Compound & Symmetry & System & Method & Remark & Result \\
\hline
silicon carbide (SiC) & F$\bar{4}$3m & Sb substituting for Si at an intrinsic stacking fault (ISF) on (111), in the q = +1 charge state & HSE06 on r²SCAN geometries (VASP) & not checked against measurements; uncertain by about 0.01 eV from the potential step across the fault & segregation energy (on the site nearest the fault plane, negative if bound, from the side of the polar fault on which the guest's energy is lower) 0.103 eV; segregation energy (on the lowest site near the fault, negative if bound, from the side of the polar fault on which the guest's energy is lower) 0.024 eV \\
indium arsenide (InAs) & F$\bar{4}$3m & Te replacing As at the coherent twin interface with (111) twin plane, rotational twin, charge state +1 & PBEsol on r²SCAN geometries & not checked against measurements & segregation energy (on the site nearest the fault plane, negative if bound, from the side of the polar fault on which the guest's energy is lower) -0.015 eV \\
ruthenium (Ru) & P6$_3$/mmc & Sb replacing Ru at the coherent twin interface with (10$\bar{1}$1) twin plane & RPBE on r²SCAN geometries & not checked against measurements & segregation energy (on the tighter site in the fault plane, negative if bound) -0.308 eV \\
Al substituting for one Si atom in the top layer of the Co/Si-terminated CoSi(100) surface & - & - & RPBE on rescaled rev-vdW-DF2 geometries & the same calculation in rev-vdW-DF2 missed its lab check on pure metals & segregation energy (from the like site 4.4 Å deep, negative if this site is favored) 0.17 eV \\
Ge & P63/mmc & B on Ge's site at the I3 (T2) stacking fault on (0001), charge -1 & HSE06 on r²SCAN geometries (VASP) & not checked against measurements & segregation energy (on the site nearest the fault plane, negative if bound) -0.009 eV; segregation energy (on the lowest site near the fault, negative if bound) -0.055 eV \\
tungsten (W) & Im$\bar{3}$m & Rh replacing W at the coherent twin interface with (112) twin plane & RPBE on r²SCAN geometries & not checked against measurements & segregation energy (on the site nearest the fault plane, negative if bound) -0.538 eV; segregation energy (on the lowest site near the fault, negative if bound) -0.700 eV \\
gold (Au) & Fm$\bar{3}$m & Rh replacing Au at the coherent twin interface with (111) twin plane & RPBE on r²SCAN geometries & not checked against measurements & segregation energy (on the site nearest the fault plane, negative if bound) 0.054 eV; segregation energy (on the lowest site near the fault, negative if bound) 0.034 eV \\
iridium (Ir) & Fm$\bar{3}$m & Ti substituting for Ir at an intrinsic stacking fault (ISF) on (111) & PBEsol on r²SCAN geometries & not checked against measurements & segregation energy (on the site nearest the fault plane, negative if bound) -0.325 eV \\
Si & Fd-3m & Al on Si's site at the coherent twin boundary on (111), charge -1 & PBEsol on rescaled r²SCAN geometries (VASP) & not checked against measurements & segregation energy (on the site nearest the fault plane, negative if bound) -0.023 eV \\
silver (Ag) & Fm$\bar{3}$m & rhodium on the silver sublattice at the γ$_{us}$ configuration for (111) slip by 1/6[11$\bar{2}$] & r2SCAN & not checked against measurements & segregation energy (on the site nearest the fault plane, negative if bound) 0.063 eV; segregation energy (on the lowest site near the fault, negative if bound) -0.001 eV; change in the fault energy per 1% of sites (estimated for a dilute random solution) 2.6 mJ/m² \\
As in place of one Ni atom 1.4 Å below the Al-terminated NiAl(100) surface & - & - & rev-vdW-DF2 & this method missed its lab check on pure metals; metastable, as the impurity lies over 1 eV lower away from the site & segregation energy (from the like site 4.3 Å deep, negative if this site is favored) -0.36 eV \\
molybdenum (Mo) & Im$\bar{3}$m & niobium on the molybdenum sublattice at the γ$_{us}$ configuration for (112) slip by 1/2[11$\bar{1}$] & PBEsol on r²SCAN geometries & not checked against measurements & segregation energy (on the site nearest the fault plane, negative if bound) 0.039 eV \\